First-principles data

Compound & Space group & Functional & Remark & Direct absorption edge (α = 1 μm⁻¹) [eV] & Calculated absorption onset relative to the band gap [eV] & Direct absorption edge (α = 10 μm⁻¹) [eV] & Direct absorption coefficient at 589 nm [per μm] & Photovoltaic efficiency limit of a 0.5 μm film from direct optical transitions [%] \\
\hline
monoclinic CoHfF$_{6}$ & C2/m & r2SCAN+U+rVV10 shifted to the HSE06 gap & - & 7.01 & 1.80 & 7.36 & 0.00 & 0.0 \\
Rb3MoO3F3 & R3 & r2SCAN shifted to the HSE06 gap & - & 5.67 & 0.10 & 5.74 & 0.00 & 0.0 \\
monoclinic NaNiZr$_{2}$F$_{11}$ & C2/m & r2SCAN+U shifted to the HSE06 gap & - & 6.99 & 0.43 & 8.15 & 0.00 & 0.0 \\
triclinic NiU$_{3}$O$_{10}$ & P$\bar{1}$ & r2SCAN+U shifted to the HSE06 gap & - & 3.55 & 0.15 & 3.86 & 0.00 & 1.1 \\
Ba2PuHfO6 & R-3 & r2SCAN shifted to the HSE06 gap & - & 4.02 & 0.27 & 5.90 & 0.00 & 0.0 \\
orthorhombic LaBiF$_{6}$ & Amm2 & r2SCAN shifted to the HSE06 gap + spin-orbit coupling & - & 5.62 & 0.05 & 5.84 & 0.00 & 0.0 \\
monoclinic Mn$_{2}$Br$_{3}$F & C2/m & r2SCAN+U+rVV10 shifted to the HSE06 gap & - & 4.92 & 0.56 & 5.54 & 0.00 & 0.0 \\
orthorhombic NaErGeO$_{4}$ & Pnma & r2SCAN shifted to the HSE06 gap & 4f levels left out & 5.73 & 0.21 & 6.53 & 0.00 & 0.0 \\
triclinic C$_{6}$H$_{12}$N$_{2}$O$_{4}$Pd & P$\bar{1}$ & r2SCAN+rVV10 shifted to the HSE06 gap & - & 5.18 & 0.32 & 5.53 & 0.00 & 0.0 \\
C7H5N & C2/c & r2SCAN+rVV10 shifted to the HSE06 gap & - & 4.46 & 0.18 & 4.48 & 0.00 & 0.0 \\
YUSi2O8 & I-4m2 & r2SCAN+U shifted to the HSE06 gap & - & 3.86 & 0.69 & 4.72 & 0.00 & 0.5 \\
RbMnFeCl5 & C2/c & r2SCAN+U+rVV10 shifted to the HSE06 gap & - & 3.97 & 0.38 & 5.45 & 0.00 & 0.2 \\
C16H13Cl2N3S & C2/c & r2SCAN+rVV10 shifted to the HSE06 gap & - & 2.79 & 0.07 & 3.01 & 0.00 & 6.6 \\
monoclinic Na$_{2}$HfSeS$_{2}$ & C2/m & r2SCAN shifted to the HSE06 gap & - & 3.26 & 0.42 & 3.36 & 0.00 & 2.2 \\
monoclinic Fe(H$_{2}$PO$_{4}$)$_{2}$·2H$_{2}$O & P2$_{1}$/c & r2SCAN+U+rVV10 shifted to the HSE06 gap & - & 5.83 & 1.48 & 7.88 & 0.00 & 0.0 \\
orthorhombic CsBa$_{2}$NpO$_{5}$ & Immm & r2SCAN shifted to the HSE06 gap & - & 3.62 & 0.60 & 5.36 & 0.00 & 1.0 \\
trigonal RbLaMgCl$_{6}$ & P$\bar{3}$1c & r2SCAN+rVV10 shifted to the HSE06 gap & - & 6.57 & 0.03 & 6.67 & 0.00 & 0.0 \\
C15H10ClNO & P-1 & r2SCAN+rVV10 shifted to the HSE06 gap & - & 4.01 & 0.00 & 4.06 & 0.00 & 0.0 \\
monoclinic NaLi$_{2}$CrCl$_{6}$ & C2/c & r2SCAN+U shifted to the HSE06 gap & - & 4.08 & 0.29 & 4.56 & 0.00 & 0.0 \\
triclinic C$_{14}$H$_{12}$N$_{2}$O$_{5}$ & P$\bar{1}$ & r2SCAN+rVV10 shifted to the HSE06 gap & - & 3.13 & 0.02 & 3.16 & 0.00 & 3.2 \\
monoclinic Na$_{2}$CN$_{2}$ & C2/m & r2SCAN shifted to the HSE06 gap & - & 5.21 & 0.69 & 6.55 & 0.00 & 0.0 \\
monoclinic C$_{5}$H$_{6}$N$_{2}$S & C2/c & r2SCAN+rVV10 shifted to the HSE06 gap & - & 3.55 & 0.01 & 3.59 & 0.00 & 1.1 \\
KHgBrF2 & P21/m & r2SCAN+rVV10 shifted to the HSE06 gap & - & 3.95 & 0.26 & 4.62 & 0.00 & 0.1 \\
Cs3La3HfS8 & R-3m & r2SCAN+rVV10 shifted to the HSE06 gap & - & 3.22 & 0.26 & 3.65 & 0.00 & 2.8 \\